Calculated properties

PBEsol run on AlGaO₃ [Cm, no. 8], Cd substitutional on Ga (4-fold site), 1 in 6 finished: substitution energy = 4.9 eV
PBE run on TiCs₂PS [P2/m, no. 10], Se substitutional on P, 1 in 5 finished: substitution energy = -0.8 eV